DFT results

1. (-111)-oriented monoclinic HfO2 after surface hydroxylation (2.3 × 10¹⁴ terminal and 2.3 × 10¹⁴ bridging OH groups/cm²), surface Hf atom (bonded to 6 O, and to Br of the adsorbate; 1.5 Å below the adsorbate-free surface's top heavy atom) beside the adsorbed product of the step O-HfBr3* + H2O → O-HfBr2(OH)* + HBr (earlier: HfBr4 binds at O-H and loses Br as HBr), coverage 0.76 per nm²: HSE06 ΔSCF on r2SCAN+rVV10 geometries (remark: its lab check passed, but had no case like this; its calibration, in a metal, may not carry over; the product may have lower forms; less sure for a transition metal in a compound) Hf 4f7/2 XPS peak position on a binding-energy scale zeroed at the adsorbate-free surface's vacuum level and calibrated with one measured line 21.86 eV